Relaxed structures from a DFT study of a Si vacancy near the interface of Si3N4 on Si(001)

They can include metastable forms and reference structures, such as a clean host or a free molecule. Learned potentials proposed many of the starting structures, and made any amorphous part.

A periodic cell (H18N72Si162, charge -2), relaxed in r2SCAN:
252
Lattice="11.5491 0 0 0 11.5491 0 0.5542 0.4135 28.1478" pbc="T T T"
N 6.838 3.537 0.025
Si 6.564 8.951 0.012
N 11.383 5.051 0.095
N 6.551 10.638 0.115
H 0.061 6.023 0.271
N 4.017 3.982 0.436
N 4.144 0.236 0.546
Si 9.711 0.455 0.788
Si 9.749 8.468 0.909
Si 9.908 4.554 0.981
Si 2.463 3.491 1.128
Si 5.613 3.81 1.205
Si 2.535 11.535 1.214
Si 2.819 7.718 1.345
Si 5.628 11.413 1.395
Si 5.223 7.83 1.543
Si 9.96 2.352 2.228
Si 2.117 5.66 2.373
Si 9.77 6.38 2.385
Si 5.878 5.799 2.527
Si 9.649 10.173 2.47
Si 5.972 1.913 2.571
Si 2.164 9.64 2.577
Si 2.259 1.815 2.688
Si 5.714 9.673 2.927
Si 8.021 2.128 3.737
Si 0.17 6.017 3.74
Si 0.195 2.114 3.807
Si 7.875 6.016 3.797
Si 0.101 9.843 3.792
Si 3.963 5.742 3.917
Si 7.833 9.806 3.954
Si 4.13 1.899 4.06
Si 3.843 9.701 4.232
Si 0.164 0.182 5.226
Si 7.894 0.224 5.245
Si 7.929 4.031 5.153
Si 0.173 4.056 5.161
Si 0.161 7.881 5.19
Si 4.04 3.885 5.327
Si 7.848 7.846 5.276
Si 3.946 7.666 5.353
Si 4 0.088 5.509
Si 9.805 0.121 6.643
Si 2.064 3.968 6.613
Si 6.012 3.969 6.597
Si 9.818 3.981 6.585
Si 9.798 7.795 6.613
Si 2.016 0.144 6.726
Si 6.007 0.132 6.713
Si 2.022 7.786 6.665
Si 5.928 7.776 6.652
Si 2.047 2.083 8.046
Si 5.972 2.085 8.031
Si 9.805 2.062 8.009
Si 2.058 5.862 8.02
Si 5.964 5.851 8.017
Si 9.805 5.87 8.01
Si 2.068 9.709 8.027
Si 5.962 9.702 8.019
Si 9.799 9.709 8.012
Si 7.878 2.046 9.409
Si 4.015 2.067 9.375
Si 11.707 2.052 9.432
Si 7.873 5.834 9.398
Si 11.718 5.843 9.411
Si 4.011 5.867 9.365
Si 4.018 9.7 9.37
Si 7.865 9.668 9.399
Si 11.72 9.671 9.413
Si 4.014 11.642 10.692
Si 7.832 11.628 10.721
Si 11.741 11.624 10.729
Si 7.891 3.943 10.838
Si 3.999 3.974 10.78
Si 11.74 3.962 10.83
Si 7.85 7.733 10.785
Si 11.739 7.736 10.809
Si 4.012 7.766 10.766
Si 9.782 11.602 12.016
Si 9.778 7.725 12.127
Si 2.135 11.602 12.097
Si 5.892 11.575 12.106
Si 5.905 3.92 12.168
Si 2.121 3.958 12.229
Si 9.842 3.962 12.211
Si 2.13 7.745 12.204
Si 5.913 7.707 12.178
Si 9.86 1.932 13.411
Si 9.821 9.695 13.367
Si 5.831 1.945 13.471
Si 2.136 1.955 13.492
Si 5.889 9.644 13.519
Si 2.058 9.708 13.506
Si 5.894 5.79 13.632
Si 9.842 5.891 13.624
Si 2.166 5.855 13.694
Si 7.862 1.935 14.6
Si 7.92 9.664 14.73
Si 11.643 10.111 14.74
Si 11.764 1.932 14.816
Si 3.964 9.575 14.941
Si 3.962 1.878 14.994
Si 7.855 5.787 14.953
Si 11.774 6.099 15.041
Si 4.072 5.723 15.22
Si 11.649 3.934 16.021
Si 7.898 11.647 15.998
Si 7.846 3.695 16.108
Si 7.96 7.798 16.186
Si 11.842 8.298 16.195
Si 3.952 11.454 16.354
Si 4.229 7.769 16.527
Si 3.949 3.62 16.633
Si 0.362 0.719 16.846
N 1.562 8.943 17.216
Si 9.787 3.204 17.313
H 9.563 9.77 17.341
Si 9.639 0.718 17.445
Si 9.855 8.284 17.403
Si 1.887 10.659 17.391
Si 6.069 11.581 17.467
Si 6.222 8.402 17.588
Si 6.157 3.148 17.67
Si 1.645 3.363 17.673
H 0.794 6.961 18.074
N 3.547 7.472 18.12
N 0.976 1.819 18.271
N 6.274 10.038 18.262
N 6.297 1.484 18.493
Si 1.917 7.814 18.634
N 9.809 4.094 18.879
N 6.669 4.28 18.946
N 1.337 4.576 18.893
N 6.115 7.329 18.957
H 7.019 10.062 18.971
N 4.113 5.144 19.392
Si 4.538 6.836 19.377
H 6.948 6.987 19.414
Si 9.917 11.178 19.537
Si 1.316 10.403 19.64
Si 8.242 4.09 19.67
Si 11.355 4.37 19.734
Si 9.872 8.734 19.691
N 11.175 9.929 19.668
N 2.291 9.093 19.938
Si 0.605 1.486 19.986
Si 2.476 5.179 20.059
Si 6.439 1.71 20.227
Si 5.39 4.32 20.18
N 1.847 6.744 20.204
N 8.737 10.075 20.165
N 10.566 0.904 20.42
H 9.905 1.669 20.536
N 7.85 2.642 20.639
N 0.442 3.024 20.637
N 5.123 2.74 20.698
N 1.592 11.754 20.731
H 3.908 10.236 20.909
N 9.218 7.779 21.015
N 8.386 5.085 21.095
N 4.234 7.273 21.111
Si 2.633 7.94 21.133
H 6.062 8.711 21.066
N 10.992 5.199 21.262
N 6.026 0.629 21.541
Si 8.292 9.232 21.614
N 2.937 4.645 21.713
N 5.733 5.132 21.685
H 6.51 5.781 21.676
Si 9.59 6.195 21.685
N 6.568 9.272 21.752
N 3.962 10.557 21.88
Si 8.284 3.635 22.003
Si 11.239 3.597 22.021
Si 4.237 5.843 22.144
Si 2.627 11.668 22.142
Si 4.899 1.866 22.156
N 3.179 1.744 22.325
Si 5.673 10.65 22.28
N 9.787 2.888 22.407
H 11.443 8.845 22.372
Si 2.484 3.288 22.722
N 2.303 8.268 22.763
H 10.971 11.678 22.77
N 11.227 8.018 22.918
N 0.82 3.15 23.184
N 8.919 9.57 23.244
N 9.287 6.432 23.435
N 7.957 3.838 23.723
Si 1.105 7.537 23.693
N 2.073 10.994 23.706
N 5.435 2.089 23.819
Si 9.79 8.111 23.8
N 10.863 11.579 23.783
N 8.22 0.998 23.865
Si 9.106 2.469 23.907
N 4.186 6.082 23.877
N 1.357 5.913 24.014
Si 2.643 9.372 24.045
N 6.04 10.888 23.994
H 4.37 7.97 24.16
Si 9.211 11.12 24.165
N 3.092 3.653 24.282
Si 6.581 0.938 24.441
H 0.566 5.441 24.441
Si 8.371 5.351 24.48
N 4.247 8.911 24.533
Si 2.802 5.314 24.698
Si 0.787 11.623 24.717
Si 11.995 2.835 24.798
N 7.027 6.338 24.877
Si 4.433 2.874 25.022
Si 5.457 5.722 24.974
N 10.291 2.566 25.063
N 1.402 8.548 25.087
Si 5.494 9.815 25.221
N 1.283 1.565 25.504
N 10.116 8.437 25.509
N 5.205 4.217 25.753
N 8.812 10.869 25.85
N 11.943 4.18 25.86
N 9.094 4.91 26.021
Si 11.704 9.08 26.138
N 11.917 10.764 26.089
N 6.568 1.039 26.191
Si 10.317 3.776 26.236
N 3.911 1.796 26.284
N 6.98 8.865 26.268
Si 8.831 9.249 26.323
Si 6.756 7.108 26.43
N 2.789 5.406 26.454
N 5.163 6.593 26.544
N 4.715 10.613 26.483
Si 2.291 1.767 26.912
H 3.949 10.104 26.903
Si 7.991 0.405 27.027
Si 5.012 0.673 26.964
Si 4.419 5.127 27.04
Si 1.404 4.634 27.133
H 10.309 3.287 27.616
Si 8.558 5.094 27.683
N 7.759 6.593 27.689
Si 12.001 11.091 27.772
N 9.023 1.341 27.908
N 2.04 3.232 27.911
N 11.625 9.257 27.938
N 8.855 9.005 28.032
N 2.03 11.922 27.965
H 7.74 2.985 28.125
H 8.365 7.318 28.064
H 2.981 8.293 28.062

A periodic cell (H18N72Si162, charge -2), relaxed in r2SCAN:
252
Lattice="11.5491 0 0 0 11.5491 0 0.5542 0.4135 28.1478" pbc="T T T"
N 6.83 3.535 0
N 11.374 5.059 0.088
N 6.529 10.639 0.084
H 0.043 6.035 0.254
N 4.01 3.995 0.403
N 4.137 0.252 0.522
Si 9.704 0.452 0.757
Si 9.747 8.467 0.873
Si 9.897 4.561 0.968
Si 2.463 3.492 1.107
Si 5.606 3.811 1.177
Si 2.533 11.536 1.192
Si 2.844 7.704 1.35
Si 5.623 11.416 1.368
Si 5.245 7.824 1.539
Si 9.974 2.343 2.205
Si 2.143 5.646 2.378
Si 9.787 6.376 2.38
Si 9.675 10.162 2.45
Si 5.987 1.909 2.548
Si 5.901 5.787 2.519
Si 2.195 9.635 2.567
Si 2.285 1.812 2.674
Si 5.74 9.674 2.909
Si 8.046 2.105 3.719
Si 0.197 5.999 3.734
Si 0.221 2.098 3.787
Si 7.903 5.989 3.797
Si 0.133 9.823 3.775
Si 4.001 5.716 3.924
Si 7.865 9.784 3.939
Si 4.163 1.882 4.055
Si 3.881 9.682 4.228
Si 0.214 0.161 5.21
Si 7.944 0.197 5.237
Si 0.226 4.03 5.151
Si 7.982 3.996 5.151
Si 0.213 7.862 5.18
Si 4.105 3.859 5.343
Si 7.894 7.824 5.271
Si 4.002 7.644 5.356
Si 4.055 11.614 5.508
Si 2.12 3.931 6.614
Si 6.089 3.921 6.621
Si 9.884 3.942 6.577
Si 9.859 7.768 6.602
Si 9.866 11.639 6.632
Si 2.069 0.113 6.721
Si 5.99 7.741 6.665
Si 2.076 7.753 6.662
Si 6.069 11.643 6.716
Si 9.891 2.022 8.006
Si 2.133 5.826 8.019
Si 6.07 5.811 8.036
Si 9.894 5.836 7.991
Si 2.139 9.674 8.023
Si 6.045 9.666 8.035
Si 9.88 9.676 8.006
Si 2.12 2.042 8.052
Si 6.06 2.026 8.063
Si 4.1 5.795 9.349
Si 0.239 1.998 9.448
Si 4.087 2.003 9.391
Si 7.994 1.99 9.431
Si 0.244 5.796 9.413
Si 8.007 5.809 9.418
Si 0.252 9.625 9.419
Si 4.091 9.65 9.371
Si 7.968 9.633 9.413
Si 4.143 7.691 10.734
Si 4.1 11.576 10.717
Si 0.269 3.913 10.838
Si 4.077 3.914 10.789
Si 8.009 3.903 10.838
Si 0.289 7.686 10.817
Si 8.015 7.714 10.82
Si 0.297 11.564 10.755
Si 7.992 11.572 10.765
Si 6.017 3.912 12.132
Si 6.05 7.668 12.146
Si 2.222 11.506 12.146
Si 9.946 11.517 12.117
Si 6.02 11.56 12.077
Si 2.188 3.863 12.245
Si 9.944 3.888 12.248
Si 2.264 7.603 12.152
Si 9.94 7.737 12.226
Si 5.957 1.951 13.411
Si 6.122 9.621 13.44
Si 2.211 1.865 13.539
Si 9.989 1.856 13.487
Si 2.335 9.518 13.465
Si 5.984 5.771 13.614
Si 9.898 5.834 13.638
Si 10.113 9.67 13.6
Si 2.25 5.758 13.706
Si 7.947 1.906 14.603
Si 8.078 9.654 14.758
Si 4.108 1.923 14.923
Si 4.244 9.563 14.859
Si 0.33 1.711 14.953
Si 7.915 5.77 14.971
Si 11.821 5.836 15.044
Si 0.606 9.513 15.023
Si 4.165 5.713 15.212
Si 11.625 3.74 16.03
Si 7.934 11.635 16.015
Si 7.853 3.669 16.102
Si 8.019 7.796 16.194
Si 4.062 11.5 16.186
Si 4.357 7.79 16.459
Si 3.98 3.626 16.615
Si 0.43 7.679 16.581
Si 2.095 10.23 16.742
H 9.938 9.778 17.128
Si 11.828 0.709 17.224
Si 9.739 3.144 17.357
Si 9.889 8.307 17.419
Si 6.088 11.574 17.455
Si 9.534 0.686 17.611
Si 6.296 8.412 17.613
Si 6.149 3.133 17.66
Si 1.644 3.392 17.665
N 3.589 7.525 18.025
N 1.034 10.876 17.957
N 0.972 1.907 18.336
N 6.303 10.046 18.266
N 6.276 1.481 18.479
Si 1.975 7.817 18.538
N 1.286 4.634 18.845
N 9.781 4.11 18.873
N 6.65 4.286 18.915
N 6.136 7.324 18.958
H 6.965 10.125 19.063
N 4.097 5.175 19.334
Si 4.543 6.869 19.326
H 6.918 7.169 19.582
Si 1.044 10.403 19.62
Si 8.206 4.104 19.662
Si 11.316 4.414 19.728
Si 10.193 8.341 19.734
N 2.174 9.169 19.737
Si 9.716 11.139 19.763
H 11.229 7.307 19.879
N 10.962 9.897 19.945
Si 0.557 1.539 20.025
Si 2.466 5.206 19.983
N 1.871 6.803 20.011
Si 5.369 4.343 20.143
Si 6.423 1.694 20.222
N 10.53 0.96 20.384
H 9.855 1.711 20.506
N 8.358 10.541 20.48
N 7.816 2.657 20.631
N 0.429 3.092 20.649
N 5.107 2.766 20.669
N 1.509 11.747 20.674
H 3.908 10.399 20.793
N 4.167 7.341 21.039
N 9.04 7.848 20.979
Si 2.578 8.044 21.002
N 8.332 5.102 21.084
N 10.932 5.253 21.25
H 5.853 8.526 21.366
N 5.931 0.637 21.52
N 5.662 5.202 21.631
Si 8.158 9.323 21.595
N 2.869 4.718 21.655
H 6.483 5.792 21.67
Si 9.498 6.263 21.667
N 6.43 9.221 21.837
N 3.875 10.577 21.8
Si 8.249 3.65 21.992
Si 11.188 3.657 22.021
Si 4.837 1.889 22.118
Si 4.174 5.91 22.098
Si 2.555 11.696 22.075
N 3.105 1.785 22.252
H 11.325 8.867 22.313
Si 5.591 10.652 22.256
N 9.753 2.915 22.398
N 2.201 8.316 22.636
Si 2.427 3.334 22.67
H 10.916 11.685 22.744
N 11.132 8.026 22.849
N 0.775 3.199 23.174
N 8.831 9.566 23.269
N 9.226 6.448 23.419
Si 1.029 7.561 23.599
N 2.019 11.029 23.643
N 7.912 3.847 23.71
N 8.172 1.012 23.847
N 5.378 2.116 23.782
N 4.134 6.131 23.837
Si 9.714 8.132 23.778
N 10.811 11.591 23.757
Si 9.066 2.476 23.891
N 1.311 5.948 23.971
Si 2.57 9.4 23.954
N 5.95 10.934 23.972
H 4.288 7.987 24.143
Si 9.153 11.117 24.134
N 3.06 3.692 24.224
Si 6.53 0.966 24.41
H 0.518 5.477 24.396
Si 8.327 5.362 24.462
N 4.17 8.951 24.457
Si 2.754 5.347 24.663
Si 0.743 11.644 24.678
Si 11.96 2.854 24.782
Si 5.408 5.758 24.938
N 6.985 6.35 24.857
N 10.256 2.581 25.045
Si 4.389 2.903 24.983
N 1.344 8.572 24.987
Si 5.413 9.847 25.176
N 1.253 1.581 25.478
N 10.091 8.444 25.484
N 5.16 4.248 25.71
N 11.912 4.196 25.847
N 8.785 10.884 25.833
N 9.065 4.931 25.999
Si 11.674 9.088 26.085
N 11.909 10.771 26.053
N 6.539 1.058 26.167
Si 10.283 3.793 26.215
N 3.882 1.819 26.253
N 6.955 8.873 26.256
Si 8.806 9.26 26.295
N 2.754 5.422 26.423
Si 6.72 7.122 26.408
N 5.118 6.624 26.512
N 4.669 10.628 26.464
Si 4.986 0.692 26.936
Si 2.267 1.777 26.888
H 3.907 10.126 26.899
Si 7.965 0.414 27
Si 4.388 5.148 27.008
Si 1.38 4.644 27.116
H 10.264 3.301 27.594
Si 8.537 5.108 27.663
N 7.717 6.596 27.67
Si 11.99 11.088 27.737
N 8.998 1.339 27.9
N 2.025 3.243 27.894
N 11.618 9.255 27.893
N 2.017 11.929 27.946
H 8.324 7.324 28.042
N 8.844 9.006 28.009
H 7.741 2.985 28.104
H 2.996 8.268 28.069
Si 7.105 9.366 28.132

A periodic cell (H18N72Si162, charge -2), relaxed in r2SCAN:
252
Lattice="11.5491 0 0 0 11.5491 0 0.5542 0.4135 28.1478" pbc="T T T"
N 6.814 3.562 0.006
Si 6.538 8.979 0.033
N 11.36 5.078 0.082
N 6.51 10.666 0.098
H 0.073 6.03 0.307
N 4.002 3.983 0.423
N 4.118 0.278 0.531
Si 9.684 0.479 0.799
Si 9.724 8.491 0.922
Si 9.892 4.58 0.986
Si 2.447 3.504 1.133
Si 5.598 3.823 1.202
Si 2.512 11.556 1.209
Si 2.808 7.727 1.339
Si 5.598 11.44 1.391
Si 5.204 7.837 1.542
Si 9.958 2.378 2.226
Si 2.116 5.669 2.376
Si 9.767 6.402 2.386
Si 5.879 5.807 2.523
Si 9.643 10.199 2.472
Si 5.968 1.927 2.565
Si 2.156 9.651 2.56
Si 2.252 1.826 2.688
Si 5.706 9.687 2.913
Si 8.022 2.13 3.723
Si 0.17 6.008 3.739
Si 0.191 2.112 3.802
Si 7.875 6.012 3.789
Si 0.101 9.839 3.785
Si 3.968 5.736 3.915
Si 7.828 9.804 3.939
Si 4.131 1.897 4.054
Si 3.837 9.689 4.218
Si 7.952 4.022 5.147
Si 0.183 0.176 5.222
Si 7.913 0.218 5.232
Si 0.199 4.046 5.162
Si 0.186 7.873 5.186
Si 4.066 3.876 5.336
Si 7.865 7.844 5.265
Si 3.961 7.658 5.351
Si 4.015 11.62 5.494
Si 2.09 3.931 6.62
Si 6.052 3.938 6.603
Si 9.845 3.949 6.574
Si 5.952 7.755 6.643
Si 9.824 7.774 6.595
Si 9.826 11.645 6.628
Si 2.038 0.11 6.72
Si 6.029 0.098 6.69
Si 2.041 7.753 6.667
Si 2.102 2.04 8.046
Si 6.019 2.029 8.022
Si 9.851 2.03 7.991
Si 2.108 5.828 8.018
Si 6.03 5.83 8.006
Si 9.851 5.844 7.979
Si 2.11 9.677 8.019
Si 6.005 9.677 8.01
Si 9.84 9.685 7.986
Si 4.078 5.795 9.341
Si 0.204 1.993 9.417
Si 4.074 1.993 9.377
Si 7.934 1.975 9.401
Si 0.205 5.795 9.389
Si 7.948 5.814 9.394
Si 0.208 9.627 9.396
Si 4.061 9.646 9.36
Si 7.919 9.631 9.389
Si 4.123 7.695 10.72
Si 0.262 11.568 10.726
Si 4.091 11.573 10.702
Si 0.235 3.908 10.8
Si 4.067 3.906 10.764
Si 7.913 3.891 10.785
Si 0.251 7.69 10.783
Si 7.954 7.719 10.803
Si 7.935 11.559 10.751
Si 9.851 3.871 12.126
Si 2.225 7.598 12.101
Si 2.195 11.515 12.091
Si 5.983 11.52 12.1
Si 9.9 11.521 12.074
Si 2.173 3.855 12.178
Si 5.968 3.886 12.16
Si 6.007 7.647 12.158
Si 9.891 7.732 12.174
Si 5.889 1.907 13.439
Si 9.881 1.888 13.398
Si 2.337 9.526 13.39
Si 2.174 1.878 13.484
Si 9.779 5.782 13.509
Si 6.098 9.577 13.49
Si 10.053 9.671 13.546
Si 2.231 5.742 13.634
Si 5.936 5.756 13.648
Si 7.897 1.884 14.604
Si 11.778 1.859 14.797
Si 11.718 5.729 14.806
Si 8.075 9.616 14.8
Si 4.019 1.86 14.948
Si 0.567 9.506 14.879
Si 4.183 9.525 14.876
Si 7.893 5.757 14.981
Si 4.093 5.678 15.238
Si 11.606 3.786 16.027
Si 7.894 11.611 16.024
Si 7.831 3.654 16.095
Si 0.333 7.563 16.184
Si 3.939 11.421 16.219
Si 8.104 7.761 16.263
Si 4.397 7.758 16.486
Si 3.949 3.596 16.61
Si 1.645 10.633 16.691
Si 11.841 0.857 16.962
H 1.519 7.264 17.076
H 10.088 9.679 17.237
Si 9.726 3.157 17.345
Si 9.586 0.678 17.542
Si 10.037 8.191 17.476
Si 6.02 11.56 17.461
Si 6.129 3.129 17.641
Si 6.342 8.382 17.624
Si 1.645 3.416 17.669
N 3.696 7.743 18.136
N 1.497 9.687 18.128
N 0.955 1.872 18.3
N 6.28 10.028 18.262
N 6.264 1.47 18.477
Si 2.254 8.282 18.822
N 9.76 4.11 18.871
N 6.619 4.288 18.911
N 1.268 4.677 18.851
N 6.188 7.358 19.038
H 7.004 10.096 18.993
N 4.072 5.248 19.32
Si 4.592 6.913 19.404
H 7 6.959 19.484
Si 8.185 4.112 19.66
Si 11.304 4.407 19.715
Si 9.89 11.174 19.658
Si 9.864 8.732 19.772
Si 1.246 10.297 19.788
Si 0.567 1.526 20.003
Si 2.427 5.328 19.967
N 1.848 6.974 20.027
N 11.127 9.929 19.996
Si 5.318 4.337 20.118
Si 6.386 1.731 20.206
N 8.669 10.062 20.159
N 2.512 9.299 20.253
N 10.533 0.954 20.465
H 9.866 1.717 20.557
N 7.791 2.671 20.627
N 5.042 2.754 20.637
N 0.417 3.078 20.62
N 1.585 11.787 20.648
N 9.153 7.784 21.04
H 6.053 8.848 20.983
H 3.846 10.231 21.038
N 8.338 5.111 21.084
N 4.218 7.27 21.135
N 10.961 5.254 21.235
Si 2.661 7.971 21.246
N 5.991 0.671 21.527
N 2.842 4.753 21.643
N 5.674 5.11 21.639
Si 8.236 9.242 21.64
H 6.467 5.74 21.654
Si 9.54 6.211 21.697
N 6.518 9.317 21.76
Si 11.199 3.648 22.008
Si 8.229 3.661 21.996
N 3.956 10.64 21.975
Si 4.844 1.895 22.126
Si 4.207 5.839 22.146
Si 2.593 11.709 22.146
N 3.111 1.802 22.28
Si 5.657 10.708 22.316
N 9.747 2.935 22.382
H 11.429 8.909 22.445
Si 2.425 3.354 22.673
N 2.295 8.236 22.846
H 10.922 11.691 22.766
N 11.209 8.053 22.944
N 0.776 3.205 23.168
N 8.881 9.586 23.245
N 9.267 6.447 23.438
N 7.916 3.862 23.713
N 1.999 11.012 23.686
N 8.187 1.033 23.846
N 5.384 2.102 23.788
Si 1.063 7.559 23.764
Si 9.761 8.133 23.815
N 10.812 11.603 23.778
Si 9.076 2.5 23.891
N 4.166 6.1 23.864
N 1.315 5.933 24.046
N 6.048 10.915 24.012
Si 2.617 9.406 24.086
N 3.071 3.694 24.221
H 4.353 8.015 24.16
Si 9.163 11.148 24.167
Si 6.553 0.978 24.443
Si 8.342 5.37 24.488
H 0.55 5.457 24.52
N 4.227 8.945 24.556
Si 2.78 5.34 24.698
Si 0.73 11.653 24.721
Si 11.966 2.869 24.787
N 7.001 6.363 24.864
N 10.264 2.599 25.038
Si 4.391 2.897 24.993
Si 5.434 5.742 24.972
N 1.371 8.589 25.129
Si 5.488 9.842 25.241
N 1.256 1.595 25.48
N 10.079 8.468 25.516
N 5.174 4.23 25.725
N 8.762 10.897 25.841
N 11.916 4.198 25.862
N 9.068 4.925 26.014
N 11.859 10.807 26.096
N 6.542 1.096 26.186
Si 10.288 3.79 26.236
Si 11.66 9.122 26.166
N 3.874 1.826 26.256
N 6.944 8.89 26.257
Si 8.79 9.28 26.33
N 2.771 5.41 26.445
Si 6.729 7.134 26.427
N 5.141 6.6 26.535
N 4.686 10.662 26.469
Si 2.261 1.79 26.905
H 3.954 10.139 26.933
Si 7.958 0.439 27.029
Si 4.985 0.719 26.958
Si 4.402 5.129 27.035
Si 1.382 4.649 27.138
H 10.276 3.288 27.608
Si 8.541 5.12 27.685
N 7.748 6.621 27.668
Si 11.969 11.127 27.787
N 9.005 1.361 27.898
N 2.019 3.248 27.905
N 11.595 9.288 27.945
N 2.007 11.944 27.949
N 8.826 9.039 28.034
H 7.719 3.011 28.105
H 8.337 7.347 28.065
H 2.968 8.29 28.054
